Calculated properties

compound  symmetry  case  method  remark  result
AlN(10-10) with all outermost Al and N atoms singly capped by F and H respectively  -  etch step *AlF + *NH + HCl(g) → *AlF-Cl + *NH-H (HCl splitting its H-Cl bond over AlF and NH), in-plane cell area of 0.93 nm²  RPBE//r2SCAN+rVV10  not checked against measurements  activation energy from the adsorbed state 2.48 eV; transition-state energy minus the sum of the isolated reactant energies 2.49 eV; energy barrier for the reverse reaction 0.18 eV
free-standing (011) slab of polar orthorhombic (Pca21) ZrO2 with 8 cation layers  -  polar direction c, 38 Å² surface cell with 1 H⁺ attached to the negative face and 1 OH⁻ to the positive face  LDA on r2SCAN+rVV10 geometries  not checked against measurements  specific surface energy (mean of both faces, relative to the crystal and free H2O at 0 K) 1.2 J m-2; ΔE vs. bulk m-phase (P21/c) and free H2O at 0 K 397.3 meV per cation; parent bulk phase energy with the monoclinic (P21/c) bulk set to zero 40.1 meV per cation
*SiI4 → *SiI3 + *I on TaSi2(10-12) (Si-terminated)  -  -  RPBE//rev-vdW-DF2  not checked against measurements; the surface itself rearranges  reaction energy with each species adsorbed separately -1.21 eV
dissociation of gaseous GeOF2⁺ into GeF2 and O⁺  -  -  ωB97M-V//ωB97X-D3(BJ)  not checked against measurements  fragmentation energy at 0 K 5.14 eV
abstraction TS for WO2Cl2(g) + SiH3(g) → WO2Cl(g) + SiH3Cl(g)  -  doublet-state reaction  ωB97X-D3(BJ)  -  interatomic distance R(W-Cl) of the cleaving bond 2.47 Å; bond order (Mayer) of the W–Cl bond undergoing cleavage 0.53; forming Si–Cl bond length 2.28 Å; Mayer bond order between the bond-forming Si and Cl atoms 0.71
initially bare anatase TiO2(101) surface at an adsorbed HF coverage of 7.8 nm⁻²  -  removal of one surface atom as H2O(g), cell area 1.16 nm²  rev-vdW-DF2//r2SCAN+rVV10  not checked against measurements; a rebuilt layer, which a real surface needn't reach; an upper bound  E_removal (easiest site found, any ligands from the surface) 0.81 eV
wurtzite GaN with Ca on 8.33% of the cation sites and Zr on 8.33% of the cation sites  -  (0001) film at +2% biaxial strain, one quasi-random Ga40Ca4Zr4N48 cell, single domain  r2SCAN+rVV10  -  e33 (clamped-ion) -0.77 C m⁻²; piezoelectric tensor component e33, internal-displacement contribution 2.28 C m⁻²; clamped-ion elastic stiffness constant c33 376 GPa
SiH2I2/C54-TiSi2(001) adsorption system with a bare substrate  -  molecularly adsorbed at 0.64 per nm²  rev-vdW-DF2  the thin slab distorts; the surface is metastable, as it has a lower form; at best metastable, as a reacted form is lower in r2SCAN+rVV10  closest bonding distance of adsorbate I to surface Ti 2.86 Å
electron-induced fragmentation of gas-phase PbO into O⁺, a neutral lead atom and 2 outgoing electrons  -  -  PBE0-D3(BJ)//ωB97X-D3(BJ)  not checked against measurements; an atom's spin-orbit lowering may be too small  thermochemical threshold Eth(0 K) 17.66 eV
clean (0001) facet of Ru  -  reaction [C5H14NSi]* + Ta(NMe2)5 → NMe2* + [C5H14NSi]Ta(NMe2)4* (Ta(NMe2)5 = pentakis(dimethylamido)tantalum) at a full inhibitor layer of (dimethylamino)trimethylsilane (bound by SiMe3(NMe2) → SiC5H14N* + ½ H2; 1.9 per nm²), less one molecule per cell,, supercell area of 1.57 nm²  optB88-vdW//r2SCAN+rVV10  not checked against measurements; from a constrained structure, not a true saddle  transition-state level, with the zero of energy at the separated reactants 1.99 eV; activation barrier from the adsorbed state 3.55 eV
amorphous In-Ga-Zn oxide (In:Ga:Zn = 4:1:1)  -  O atom (neighbours Ga at 1.85 Å (which has 4 O), In at 2.15 Å (6 O), In at 2.20 Å (5 O), In at 2.54 Å (6 O)), defect-free, quenched sample 1, 1 eV broadening, energy scale calibrated to ZnO's measured peak  r2SCAN with half a core hole  such values missed their lab check; a learned potential made the glass  O K-edge absorption threshold (taken at a cross-section of 0.25 Mb) 531.64 eV; center of gravity of the O K-edge absorption from 528 to 548 eV 538.63 eV; location of the 1st of 2 maxima in the O K-edge absorption cross-section 533.4 eV; O K-edge XAS peak position (peak 2 of 2) 539.2 eV
the gas-phase oxidative addition Rh(acac) + HCl → RhH(acac)Cl  -  acac: acetylacetonate  ωB97X-D3(BJ)  -  R_Cl–H (reacting bond in reactant 2) 1.28 Å; MBO(Cl–H) for the reacting bond in the second reactant 0.99; Hirshfeld charge of the chlorine atom in the second reactant -0.13 e
zircon-type HfO4Si  -  oxygen divacancy, in the q = 0 charge state  r²SCAN  the vacancy's electrons may be shared out unevenly  O Bader charge averaged over 4 atoms located 3.8 Å from the center of the defect -1.49 e; O Bader charge averaged over 2 atoms located 4.0 Å from the center of the defect -1.48 e; Si Bader charge averaged over 2 atoms located 4.7 Å from the center of the defect 3.18 e
gaseous InMe(O2CH)  -  name: (formato)(methyl)indium  binary-encounter-Bethe (BEB) theory on Hartree-Fock orbitals with an ωB97M-V threshold  not checked against measurements  Maxwellian EII rate coefficient at kT_e = 2 eV 4e-16 m³/s; Maxwellian EII rate coefficient at kT_e = 3 eV 2.5e-15 m³/s; Maxwellian EII rate coefficient at kT_e = 5 eV 1.4e-14 m³/s; Maxwellian EII rate coefficient at kT_e = 10 eV 7.1e-14 m³/s
B4C  Cm  interstitial Si  DD-RSH-CAM  a lower state may be missing; the guest may have taken a host atom's site; this method missed its lab check on levels  zero-phonon line energy E_ZPL for capture of a hole by the defect with charge -1 2.25 eV; relaxation energy E_rel (hole capture, initial charge -1) 0.38 eV; peak photon energy emitted if hole capture by the -1 charge state is radiative 1.86 eV; spectral width of the emission at room temperature (h⁺ capture, initial q = -1) 0.44 eV
P occupying Ru sites at a symmetric tilt boundary in CsCl-type RuAl (Σ = 5, boundary plane (310), tilt axis [001])  -  solute concentration per unit boundary area: 1.18 nm⁻²  RPBE  not checked against measurements  E_seg at the most stable site vs. the same site type in bulk RuAl (negative if bound) -2.27 eV
B solute at the Ir Σ5(210)[001] STGB (fcc)  -  interstitial impurity, 1.21 impurity atoms per nm²  PBEsol + Landauer transport  the same calculation in r2SCAN missed its lab check on pure metals' clean boundaries; may not be converged  RA_doped − RA_clean 0 fΩ m²; resistance-area product 0.448 fΩ m²; average electron reflection coefficient 48.1 %; G/A (Landauer) 1.073 ×10¹⁵ S/m²
antiperovskite InNNi3  -  r²SCAN geometry  HSE06 + Boltzmann transport with a constant mean free path  the same calculation in r2SCAN missed its lab check  ordinary RH (295 K, B → 0) 6.67 ×10⁻¹⁰ m³/C
reaction AlCpI2* → AlI2* + (Cp)* on Al-terminated γ-TiAl(110)  -  -  optB88-vdW//rev-vdW-DF2  the same calculation in rev-vdW-DF2 missed its lab check; no saddle was found on the path  maximum energy along the proposed reaction path, relative to the adsorbed reactant 0.61 eV; energy of the highest point on the proposed path relative to the gas-phase reactant -1.33 eV
free-standing (001) slab of polar orthorhombic (Pca21) HfO2 with 6 cation layers  -  bulk polarization along c, both surfaces with 1 HF adsorbed apiece per 26 Å² cell, surface polarity assigned as cleaved  LDA on r2SCAN+rVV10 geometries  not checked against measurements  parent bulk phase energy with the monoclinic (P21/c) bulk set to zero 48.6 meV per cation
pair of neutral Be and Ga atoms in vacuum  -  zero of energy at infinitely separated atoms, lowest electronic state obtained  scalar-relativistic ωB97M-V  not checked against measurements  interatomic potential energy U(r) at r = 1.4 Å 6.124 eV; interatomic potential energy U(r) at r = 1.5 Å 4.151 eV; interatomic potential energy U(r) at r = 1.6 Å 2.799 eV; interatomic potential energy U(r) at r = 1.8 Å 1.069 eV; interatomic potential energy U(r) at r = 2 Å 0.089 eV; interatomic potential energy U(r) at r = 2.2 Å -0.312 eV
W2C  P-31m  dissolved Co, rich limits set by the pure elements or spontaneous vacancies, ignoring other compounds  PBEsol on r2SCAN geometries  not checked against measurements  Q_int (equilibrium, W-rich, from the most stable site) 3.85 eV; Q_int (equilibrium, C-rich, from the most stable site) 3.95 eV
Gd-doped wurtzite AlN with Gd on 33.3% of cation sites  -  film orientation (0001), biaxial strain +3%, one Al32Gd16N48 SQS, switching path: uniform, via layered hexagonal  GGA-PBEsol  the same calculation in r2SCAN+rVV10 missed its lab check; real films switch at far lower fields  intrinsic coercive field from the maximum slope of the switching path, forward 20.1 MV/cm; Ec,int from the path's maximum slope, backward direction 20.7 MV/cm
w-Zn0.67Mg0.33O with 12.5% La and 6.25% compensating vacancies on the cation sublattice  -  zero external stress, random alloy modelled by one Zn23Mg16La6O48 SQS, no domain walls  GGA-PBEsol  the same calculation in r2SCAN+rVV10 missed its lab check  d33 15.3 pm/V; d31 -6.2 pm/V; d15 -10.2 pm/V; effective d33,f of a film clamped by its substrate, along c 9.20 pm/V